Relaxed structures from a DFT study of interstitial H near the interface of Al2SiO5 on GaN(0001)

They can include metastable forms and reference structures, such as a clean host or a free molecule. Learned potentials proposed many of the starting structures, and made any amorphous part.

A periodic cell (Al60Ga150H9N150O152Si30, charge -1), relaxed in HSE06:
551
Lattice="11.037 11.47 0 -11.92 11.47 0 0.5053 -0.5656 23.5528" pbc="T T T"
N 0.498 1.643 0.011
N -10.448 10.125 0.036
N -8.306 12.38 0.033
N -2.947 13.925 0.006
N -1.643 19.287 0.015
N 2.72 3.946 0.104
N -3.378 5.545 0.098
N -1.16 7.839 0.066
N -4.209 8.598 0.077
N 1.038 10.122 0.053
N -2.067 10.855 0.113
N 9.396 10.853 0.09
N 3.175 12.387 0.06
N 0.064 13.12 0.094
N 2.271 15.426 0.114
N -3.838 16.987 0.073
N 7.199 8.577 0.244
Ga 3.683 7.546 0.545
Ga 5.896 9.845 0.517
Ga 8.021 12.172 0.489
Ga 4.985 12.924 0.527
Ga -6.516 12.954 0.505
Ga -0.78 2.979 0.599
Ga 1.436 5.281 0.624
Ga -1.566 5.989 0.599
Ga -7.797 7.521 0.559
Ga -5.6 9.819 0.589
Ga -8.633 10.538 0.595
Ga 2.859 10.544 0.607
Ga -3.44 12.145 0.574
Ga -4.337 15.195 0.586
Ga 7.149 15.189 0.552
Ga -7.39 15.968 0.576
Ga 4.089 15.966 0.602
Ga 0.982 16.751 0.637
Ga -2.051 17.474 0.598
Ga -5.203 18.305 0.635
Ga 0.126 19.795 0.618
Ga -4.745 6.815 0.653
Ga 0.617 8.326 0.66
Ga -2.5 9.062 0.741
Ga -11.8 11.37 0.686
Ga -0.292 11.359 0.734
Ga -9.671 13.643 0.68
Ga 1.837 13.646 0.718
Ga -1.195 14.451 0.693
Ga -3.015 20.523 0.659
N -3.87 3.738 2.522
N -7.843 7.553 2.541
N 3.632 7.557 2.54
N -5.614 9.874 2.549
N 5.835 9.903 2.549
N -3.436 12.135 2.533
N 8.042 12.157 2.485
N -6.507 12.908 2.485
N 4.967 12.919 2.505
N -4.312 15.193 2.542
N -7.396 15.95 2.549
N -0.775 2.97 2.564
N 1.443 5.289 2.58
N -1.634 6.033 2.568
N -4.739 6.807 2.604
N 0.579 8.326 2.596
N -8.699 10.607 2.555
N 2.769 10.615 2.572
N -11.803 11.377 2.611
N -9.615 13.651 2.607
N 1.868 13.658 2.639
N -1.211 14.439 2.627
N 4.082 15.967 2.569
N 0.996 16.76 2.584
N -2.086 17.498 2.563
N -5.194 18.236 2.614
N 0.134 19.791 2.56
N -2.936 20.567 2.626
N -2.511 9.088 2.658
N -0.328 11.369 2.654
Ga 7.165 8.594 3.113
Ga 0.537 1.693 3.232
Ga -2.551 2.458 3.16
Ga 2.762 3.986 3.185
Ga -0.321 4.752 3.199
Ga -3.411 5.517 3.184
Ga -6.516 6.282 3.188
Ga 4.956 6.275 3.175
Ga 1.904 7.055 3.231
Ga -1.182 7.802 3.239
Ga -4.302 8.589 3.221
Ga -7.385 9.333 3.186
Ga 4.103 9.341 3.183
Ga -10.467 10.107 3.211
Ga 1.025 10.106 3.247
Ga 9.365 10.887 3.196
Ga -5.199 11.649 3.196
Ga 6.289 11.65 3.176
Ga -8.266 12.389 3.193
Ga 3.223 12.387 3.213
Ga -2.996 13.928 3.193
Ga -6.079 14.692 3.177
Ga 5.407 14.694 3.174
Ga 2.321 15.465 3.203
Ga -0.77 16.239 3.22
Ga -3.864 16.988 3.192
Ga 1.45 18.532 3.222
Ga -1.64 19.286 3.211
Ga -2.103 10.881 3.251
Ga 0.108 13.159 3.27
N -2.544 2.47 5.124
N -3.421 5.527 5.146
N -6.524 6.294 5.146
N 4.944 6.284 5.136
N 7.162 8.595 5.117
N -7.396 9.351 5.149
N 6.287 11.66 5.143
N -2.988 13.93 5.147
N -6.082 14.697 5.134
N 5.399 14.704 5.135
N 0.548 1.699 5.182
N 2.751 3.986 5.151
N -0.326 4.757 5.152
N 1.875 7.061 5.18
N -1.201 7.828 5.188
N -4.312 8.598 5.173
N 4.074 9.349 5.154
N -10.479 10.121 5.165
N 0.997 10.12 5.197
N -2.103 10.888 5.194
N 9.376 10.9 5.151
N -5.195 11.652 5.153
N -8.279 12.401 5.154
N 3.198 12.402 5.173
N 0.108 13.162 5.215
N 2.31 15.463 5.16
N -0.766 16.23 5.165
N -3.86 16.988 5.15
N 1.438 18.536 5.169
N -1.638 19.296 5.164
Ga 6.714 6.811 5.735
Ga 8.924 9.103 5.745
Ga 0.102 -0.088 5.805
Ga 2.316 2.208 5.805
Ga -0.784 2.976 5.778
Ga -3.87 3.736 5.763
Ga 4.514 4.511 5.775
Ga 1.439 5.269 5.787
Ga -1.649 6.033 5.775
Ga -4.76 6.803 5.772
Ga -7.833 7.571 5.802
Ga 3.649 7.567 5.796
Ga 0.567 8.34 5.831
Ga -2.544 9.097 5.809
Ga -5.643 9.866 5.803
Ga 5.844 9.863 5.766
Ga -8.718 10.621 5.812
Ga 2.766 10.617 5.826
Ga -0.334 11.378 5.845
Ga -3.43 12.159 5.807
Ga 8.05 12.164 5.779
Ga -6.526 12.926 5.789
Ga 4.962 12.925 5.785
Ga 1.881 13.684 5.82
Ga -1.224 14.449 5.79
Ga -4.317 15.207 5.77
Ga 4.075 15.981 5.777
Ga 1 16.748 5.791
Ga -2.095 17.512 5.769
Ga 0.121 19.816 5.81
N -0.783 2.982 7.732
N -3.877 3.739 7.719
N 4.502 4.516 7.73
N 1.435 5.281 7.738
N -1.646 6.044 7.72
N -4.774 6.811 7.726
N 6.698 6.805 7.694
N 3.64 7.568 7.745
N 8.928 9.113 7.702
N 5.826 9.875 7.732
N 8.05 12.171 7.732
N -6.539 12.938 7.737
N 4.941 12.939 7.736
N -1.223 14.455 7.74
N -4.323 15.206 7.723
N 4.056 15.99 7.73
N 0.998 16.759 7.737
N -2.09 17.52 7.713
N 0.093 -0.083 7.77
N 2.308 2.208 7.781
N -7.842 7.576 7.751
N 0.568 8.364 7.787
N -2.55 9.103 7.765
N -5.654 9.878 7.759
N -8.727 10.627 7.778
N 2.746 10.623 7.793
N -0.352 11.38 7.81
N -3.424 12.166 7.757
N 1.866 13.69 7.791
N 0.13 19.841 7.763
Ga -3.428 5.539 8.299
Ga 7.164 8.586 8.325
Ga 6.277 11.667 8.342
Ga -0.763 16.243 8.341
Ga -3.878 17.016 8.283
Ga -1.654 19.324 8.322
Ga 0.522 1.702 8.385
Ga -2.543 2.477 8.371
Ga 2.749 4.011 8.388
Ga -0.325 4.762 8.351
Ga -6.539 6.291 8.391
Ga 4.946 6.291 8.393
Ga 1.888 7.063 8.392
Ga -1.204 7.83 8.364
Ga -4.327 8.592 8.376
Ga -7.415 9.341 8.435
Ga 4.074 9.333 8.417
Ga -2.131 10.879 8.436
Ga 9.35 10.881 8.386
Ga -5.205 11.677 8.357
Ga -8.278 12.397 8.42
Ga 3.197 12.402 8.408
Ga 0.084 13.178 8.393
Ga -2.984 13.957 8.376
Ga -6.101 14.725 8.367
Ga 5.379 14.728 8.356
Ga 2.304 15.494 8.406
Ga 1.434 18.539 8.396
Ga 0.992 10.143 8.48
Ga -10.489 10.152 8.452
N -3.417 5.555 10.224
N -3.862 17.035 10.208
N -2.536 2.495 10.337
N -0.317 4.763 10.301
N -6.554 6.275 10.345
N 1.884 7.066 10.328
N -1.179 7.823 10.302
N -4.346 8.59 10.326
N 7.159 8.574 10.257
N -5.211 11.716 10.282
N 6.262 11.698 10.28
N -2.974 13.988 10.34
N -6.112 14.749 10.317
N 5.362 14.753 10.303
N -0.757 16.248 10.284
N 1.418 18.542 10.335
N -1.637 19.331 10.25
N 0.498 1.707 10.354
N 2.729 4.016 10.356
N 4.932 6.273 10.361
N -7.42 9.318 10.393
N 4.069 9.305 10.374
N -2.18 10.883 10.419
N 9.308 10.89 10.351
N -8.276 12.392 10.397
N 3.189 12.4 10.378
N 0.062 13.181 10.354
N 2.278 15.507 10.384
N -10.506 10.199 10.454
N 0.975 10.182 10.502
Ga -3.887 3.799 10.844
Ga -1.658 6.044 10.836
Ga -4.329 15.291 10.844
Ga -2.092 17.554 10.763
Ga 2.283 2.213 10.88
Ga -4.773 6.785 10.872
Ga 6.715 6.804 10.87
Ga -5.648 9.908 10.921
Ga 5.851 9.872 10.87
Ga 4.955 12.953 10.915
Ga 1.842 13.695 10.889
Ga 0.101 19.833 10.924
Ga -0.784 3.017 10.977
Ga 4.485 4.521 11.039
Ga 1.421 5.31 10.964
Ga 0.572 8.332 10.954
Ga -2.568 9.036 11.004
Ga 8.904 9.063 10.98
Ga -0.438 11.431 11.047
Ga 11.031 11.417 11.027
Ga -3.491 12.224 10.972
Ga 8.002 12.181 10.958
Ga -6.515 12.956 10.963
Ga -1.215 14.506 10.964
Ga 4.049 15.997 11.04
Ga 0.951 16.795 11.014
Ga -7.865 7.535 11.084
Ga 3.629 7.532 11.114
Ga -8.688 10.601 11.136
Ga 2.821 10.604 11.109
H -2.423 8.679 12.491
H 9.098 8.919 12.495
O -4.684 6.372 12.649
O 6.216 10.096 12.588
O -5.589 10.433 12.629
O -2.118 17.313 12.592
O 2.225 2.081 12.736
O -3.895 3.797 12.69
O -1.718 5.661 12.667
O -4.373 15.382 12.699
O -5.059 17.957 12.668
O 0.378 19.801 12.731
O 0.903 8.195 12.783
O 7.9 12.478 12.85
O -3.618 12.631 12.848
O 5.017 13.282 12.775
O -6.466 13.359 12.824
O 1.8 13.577 12.75
O -0.784 14.68 12.84
O 3.091 18.528 12.848
O -0.418 0.357 12.893
O -0.378 3.17 12.888
O 4.096 4.193 12.905
O 1.149 5.487 12.859
O 3.51 7.107 12.894
O -8.324 10.405 12.932
O 3.361 10.454 12.87
O -0.863 11.899 12.888
O 3.737 15.643 12.921
O 0.645 16.964 12.935
Al 6.677 13.692 13.394
Al -3.672 16.977 13.418
Al 0.6 1.765 13.498
Al -0.371 4.857 13.487
Al -3.314 5.425 13.476
Al 0.165 13.296 13.499
Al -4.827 13.829 13.455
Al -0.957 16.339 13.54
Al -8.083 13.735 13.604
Al 3.442 13.721 13.596
Al 2.08 6.723 13.79
Al 1.762 18.056 13.811
Al 9.059 11.59 13.926
Al -2.452 11.691 13.853
O -3.406 10.142 13.956
Si 6.47 10.004 14.135
Si -5.092 10.13 14.096
Al -5.125 7.073 14.241
Si 0.518 8.898 14.194
Si 0.088 20.32 14.207
Al 6.351 7.018 14.305
O 8.162 10.016 14.257
Si 4.193 4.805 14.432
O 1.317 10.29 14.358
Si -8.686 10.821 14.433
Si 2.883 10.816 14.351
O -3.356 7.088 14.521
O -1.015 9.006 14.501
O -2.626 15.887 14.477
Si 3.895 16.224 14.455
O -5.575 8.673 14.568
O -10.239 10.258 14.573
O -8.407 12.377 14.649
O 3.029 12.38 14.632
O 5.964 8.607 14.748
O -3.792 18.416 14.653
O -1.407 20.179 14.687
O -5.88 5.621 14.841
O 5.513 5.585 14.811
Al -2.685 8.686 14.791
O -2.757 4.551 14.885
O 5.896 11.207 15.004
O 0.899 19.085 15.033
O 0.865 1.64 15.14
O 2.893 5.578 15.109
O 1.121 7.643 15.116
Al 8.839 8.525 15.09
O 6.679 13.89 15.052
O -4.837 14.15 15.133
O 3.715 14.72 15.135
O -7.921 14.766 15.126
O 2.577 16.983 15.121
O -0.342 5.392 15.22
O -5.502 11.22 15.193
O 0.33 13.216 15.18
O -2.268 12.222 15.434
O 9.314 12.143 15.507
O -0.69 16.9 15.47
O 3.508 10.263 15.81
O -8.012 10.305 15.909
Si -1.748 4.899 16.024
Si -2.115 16.145 15.97
Al 0.013 6.871 16.45
O -3.016 9.198 16.366
Al -0.026 18.317 16.373
Al 0.667 12.214 16.491
Al 0.967 0.827 16.61
Al 5.106 11.124 16.564
Si 6.285 13.921 16.552
Si -5.276 14.006 16.631
O 8.657 8.974 16.737
Al -6.399 11.149 16.673
Al -8.433 13.911 16.709
O -1.744 14.714 16.672
O 0.802 10.52 16.832
O 4.91 13.009 16.836
Al 3.2 13.886 16.751
O -1.384 3.636 16.934
O 1.721 3.563 16.929
O -1.833 6.286 16.908
O -6.641 13.096 16.862
O 1.463 14.989 16.872
O -2.877 17.138 16.902
Al 2.681 5.101 16.979
Al -2.418 12.797 17.004
Al 2.449 16.531 17.004
O -10.83 10.594 17.119
Al 9.14 12.634 17.113
O 2.273 12.43 17.25
O 6.204 15.352 17.244
O -9.285 12.455 17.282
Al 2.658 10.599 17.403
O -5.346 15.471 17.39
O -0.729 19.503 17.398
O 1.324 6.209 17.453
O -0.37 8.229 17.495
O 6.439 10.258 17.49
Al -8.926 10.648 17.481
O 7.426 13.123 17.474
O -4.153 13.173 17.515
Al -0.115 14.601 17.458
O 1.16 17.67 17.471
O 6.441 6.664 17.609
O -0.224 1.543 17.711
Al 0.178 3.295 17.699
O -0.536 12.8 17.747
O 3.919 3.873 17.76
O 3.703 6.587 17.772
O -4.74 6.794 17.785
Si -3.383 9.718 17.791
O -5.002 10.177 17.783
O 3.625 15.361 17.782
O 3.507 18.101 17.785
Si 7.962 9.814 17.852
Si 0.347 9.512 18.039
Al -4.171 16.982 18.038
O -2.571 11.167 18.127
Si -0.187 20.817 18.106
O 4.204 10.759 18.183
Al -3.014 6.79 18.258
O 1.96 9.085 18.3
O -7.326 10.827 18.261
O 8.873 11.189 18.285
O 1.491 20.516 18.337
Si 5.159 6.858 18.531
Al 2.246 7.336 18.521
Si -6.103 6.906 18.598
Al 5.174 15.558 18.618
Al 2.02 18.81 18.569
Al -6.556 15.434 18.73
O -3.055 8.502 18.814
O -0.567 15.374 18.953
O -3.342 15.788 19.128
Al -6.059 10.09 19.244
Al 5.541 10.062 19.155
O -0.271 10.38 19.205
O -0.152 4.031 19.273
O -2.591 5.344 19.28
O 4.958 8.299 19.258
O 7.717 9.086 19.269
Al -1.292 11.781 19.262
Al 7.046 13.199 19.259
O -2.444 13.418 19.282
O -1.033 21.343 19.343
O -6.491 8.309 19.354
Al -4.302 13.171 19.393
H -3.798 17.987 19.387
Si -2.024 15.055 19.534
O -2.439 2.563 19.612
O 5.306 5.534 19.566
O 5.018 17.044 19.601
Si -1.729 4.082 19.724
O 6.474 11.604 19.724
O -5.723 14.188 19.654
O 5.774 14.301 19.685
Al 9.668 10.957 19.934
O -4.802 11.559 20.023
O 2.062 6.983 20.149
O 1.625 18.358 20.149
Al 7.915 7.758 20.393
O -0.729 0.899 20.92
O -6.101 10.02 21.11
O 5.625 10.024 21.079
O -1.202 12.23 21.075
O 8.408 10.774 21.174
O -1.689 14.97 21.164
O -2.513 19.175 21.231
O 1.479 2.565 21.299
O -1.387 3.774 21.35
O 2.364 4.747 21.328
O -2.044 7.371 21.299
O 6.444 7.467 21.297
O -10.16 11.022 21.254
O 1.399 11.092 21.336
O -4.119 13.543 21.274
O 0.994 14.014 21.334
O -0.523 17.347 21.348
O -5.055 7.46 21.369
O -8.477 8.995 21.383
O 3.045 9.103 21.374
O -3.411 9.851 21.382
Si 6.839 11.163 21.387
O 7.082 13.12 21.412
O 4.148 14.078 21.427
O -7.279 14.173 21.409
O 1.844 16.2 21.388
Al -2.052 2.052 21.506
Al 0.454 4.211 21.522
Al -5.7 5.818 21.543
O 0.204 5.973 21.452
Si 2.518 6.361 21.546
O 4.122 6.727 21.524
Al -6.792 8.408 21.538
Al 4.739 8.502 21.532
O 0.326 8.624 21.459
Si -4.697 10.78 21.509
Si 5.776 14.329 21.545
Si -5.628 14.417 21.503
O 6.329 15.85 21.541
O -5.197 15.961 21.472
O 3.715 18.1 21.516
O -0.061 19.984 21.47
Al 5.709 5.889 21.574
Al -0.008 15.677 21.613
Si 2.118 17.805 21.559
Al 0.886 0.97 21.679
Al -3.504 8.144 21.737
Al -2.408 13.435 21.724
Al 3.068 3.225 21.816
Si -9.896 9.541 21.818
Si 1.609 9.582 21.826
Al 0.447 12.419 21.788
Al 2.594 14.663 21.827
Si -1.093 18.77 21.799
Si -0.56 7.312 21.854
H -2.904 4.975 22.633
H -1.565 10.238 22.647
H 9.847 10.229 22.628
H -7.85 11.81 22.567
H 3.62 11.819 22.595
H -3.413 16.43 22.609
N -4.711 11.123 23.276
N 6.769 11.114 23.265
N -2.022 1.919 23.419
N 2.35 6.515 23.38
N -5.566 14.137 23.392
N 5.878 14.134 23.438
N 1.897 17.983 23.367
N 0.243 4.152 23.503
N -5.961 5.693 23.547
N 5.492 5.694 23.542
N -6.808 8.717 23.508
N 4.662 8.74 23.501
N -0.23 15.619 23.532
